DD-PBE0 on HSE06 geometries predicts that a complex of Ga-site Mn and N-site F (Mn_Ga–F_N) in Ga1 N1 (charge +2, spin 2, about Cs symmetry, nucleus: Mn with 3 N at 1.90 to 1.92 Å and 1 F at 2.29 Å, part of the defect and with the most spin) (remark: transition-metal guests' couplings missed their lab check; the orbital term is left out, and may be large) has an isotropic part of the manganese-55 hyperfine interaction of 2.84 MHz and a ⁵⁵Mn dipolar HFC constant (A∥ − A_iso)/2 of 21.2 MHz. PBEsol on HSE06 geometries predicts that Ti-site Mn (Mn_Ti) in anatase (TiO₂) (charge 0, spin 3/2, about D2d symmetry, nucleus: Mn with 6 O at 1.89 to 1.90 Å, part of the defect and with the most spin) (remark: transition-metal guests' couplings missed their lab check; the orbital term is left out, and may be large) has an isotropic part of the manganese-55 hyperfine interaction of -119 MHz and a ⁵⁵Mn dipolar HFC constant (A∥ − A_iso)/2 of 0.90 MHz. DFT-HSE06 gives Sn-site Mn (Mn_Sn) in rutile SnO₂ (charge 0, spin 3/2, about D2h symmetry, nucleus: Mn with 6 O at 1.94 to 1.96 Å, part of the defect and with the most spin) (remark: transition-metal guests' couplings missed their lab check; the orbital term is left out, and may be large) an isotropic part of the manganese-55 hyperfine interaction of -127 MHz and a ⁵⁵Mn dipolar HFC constant (A∥ − A_iso)/2 of 5.03 MHz. DD-PBE0 on HSE06 geometries gives Si-site Mn (Mn_Si) in sinoite (Si₂N₂O) (charge 0, spin 3/2, about C1 symmetry, nucleus: Mn with 1 O at 1.77 Å and 3 N at 1.81 to 1.84 Å, part of the defect and with the most spin) (remark: transition-metal guests' couplings missed their lab check; the orbital term is left out, and may be large) an isotropic part of the manganese-55 hyperfine interaction of -103 MHz and a ⁵⁵Mn dipolar HFC constant (A∥ − A_iso)/2 of -20.4 MHz. r2SCAN on HSE06 geometries predicts that Mn at a substitutional site (Mn_Ge) in Ge (at the measured lattice, charge -2, spin 5/2, about Td symmetry, nucleus: Mn with 4 Ge at 2.45 to 2.46 Å, part of the defect and with the most spin) (remark: transition-metal guests' couplings missed their lab check; the orbital term is left out, and may be large) has an isotropic part of the manganese-55 hyperfine interaction of 2.69 MHz and a ⁵⁵Mn dipolar HFC constant (A∥ − A_iso)/2 of 0.00 MHz.